First-principles data

When Mg-substituted NbSi2(10-12) (Si-terminated, one Si → Mg, site depth 1.9 Å) is calculated with r²SCAN+rVV10 on rescaled rev-vdW-DF2 geometries (remark: the same calculation in rev-vdW-DF2 missed its lab check on pure metals), the Mg_Si defect formation energy with chemical potentials from solid Mg and solid Si is 2.04 eV and the segregation energy relative to the equivalent site 4.1 Å below the surface (negative if this site is favored) is 0.39 eV. We ran r²SCAN on an O vacancy with 2 neighboring O replaced by 2 N, near the a-Al2O3/a-InGaZnO4 interface (at a depth of 2.4 Å in amorphous InGaZnO4 from interface 1) (remark: one site in one model; a metastable level in HSE06; the glass itself may hold the carrier; a nearby site is lower; a lower state of another sort isn't counted; the defect moves or rebonds away from this site; includes a wider rearrangement of the stack; the same calculation in HSE06 missed its lab check) and found that its (+3/+2) charge transition level above the VBM of amorphous InGaZnO4 is 1.48 eV and its (+1/0) charge transition level above the VBM of amorphous InGaZnO4 is 0.27 eV. When the reaction AlH(acac)* → AlH* + acac* on Co(0001) (acac: acetylacetonate) is calculated with rev-vdW-DF2, the Al-O separation at the saddle point for the dissociating bond is 2.73 angstrom, the ν‡ (magnitude of the imaginary frequency, fixed slab) is 80 1/cm, the Q_ads^TS (Bader, net) is -0.21 e and the E_ZPE(TS) − E_ZPE(IS) is -0.09 eV. When a pair made of the F interstitial and S on a lattice site in diamond cubic Si (Fd-3m) (most favourable atomic arrangement for each defect charge) is calculated with HSE, the ΔEf (q = 0) at a hydrostatic volume change ΔV/V0 = -1.5% is 86 meV, the ΔEf (q = 0) at a hydrostatic volume change ΔV/V0 = +1.5% is -88 meV and the formation energy at -1% strain under [110] uniaxial stress relative to the unstrained crystal, charge state 0, energetically most favourable orientation is -44 meV. When an O atom (bonded to 3 In and 1 Zn; 2.89 Å from the defect) at interstitial H (charge -1; as a hydroxyl; nearest metals Zn at 2.5 Å, Zn at 2.5 Å, Zn at 2.6 Å, In at 2.7 Å and In at 2.7 Å) in amorphous In-Ga-Zn oxide (In:Ga:Zn = 2:1:3) is calculated with LAK on r²SCAN geometries (remark: such values missed their lab check; a learned potential made the glass; metals trap two of the electrons, and in HSE06 such forms are almost never as stable as charge +1; includes a lasting rearrangement of the glass), the C_Q (e²qQ/h) of ¹⁷O is 3.28 MHz. When gaseous PBr3 (name: phosphorus tribromide) is calculated with ωB97X-D3(BJ), the harmonic normal-mode frequency no. 1 of 6 counted from the lowest is 117 1/cm, the harmonic normal-mode frequency no. 2 of 6 counted from the lowest is 117 1/cm, the harmonic normal-mode frequency no. 3 of 6 counted from the lowest is 168 1/cm, the harmonic normal-mode frequency no. 4 of 6 counted from the lowest is 419 1/cm, the harmonic normal-mode frequency no. 5 of 6 counted from the lowest is 429 1/cm and the harmonic normal-mode frequency no. 6 of 6 counted from the lowest is 429 1/cm. When an isolated neutral Ga–Nb atom pair (lowest-energy electronic solution found, head-on encounter, energy as ECM) is calculated with scalar-relativistic CCSD(T) (remark: not checked against measurements), the turning-point distance for a collision energy of 30 eV is 1.360 angstrom, the turning-point distance for a collision energy of 100 eV is 1.079 angstrom, the turning-point distance for a collision energy of 300 eV is 0.833 angstrom and the turning-point distance for a collision energy of 1000 eV is 0.612 angstrom. We ran r²SCAN on a pair made of a Si-on-Hf substitution and an Al-on-Hf substitution in o-HfO2 (Pca2_1) (charge -3, C1 symmetry, local vibrational mode: the highest of 2, mainly a stretch of O-Si) and found that its fraction of the mode's kinetic energy on one O atom 1.68 Å from the defect Si atom is 0.61, its KE(defect Si)/KE(mode) is 0.18 and its fraction of the mode's kinetic energy on one O atom 1.71 Å from the defect Si atom is 0.03.